DFT results

crystal, symmetry, system, functional, result
wurtzite AlN, P63mc, "Zr replacing Al, charge 0, spin 1/2, about Cs symmetry, nucleus: Al with 4 N at 1.87 to 1.91 Å, 3.3 Å from the atom with the most spin", PBEsol on HSE06 geometries, quadrupole coupling eQVzz/h of ²⁷Al -2.85 MHz; net spin on the atom (in its Voronoi cell) 0.015 electrons
α-Al2O3, -, "Ni replacing Al, charge -1, spin 1, about C3 symmetry, nucleus: Al with 6 O at 1.83 to 2.01 Å, 2.76 Å from the atom with the most spin, mean of 3 alike", hybrid DFT (HSE06), quadrupole coupling eQVzz/h of ²⁷Al 1.70 MHz; field-gradient asymmetry η 0.48; net spin on the atom (in its Voronoi cell) -0.001 electrons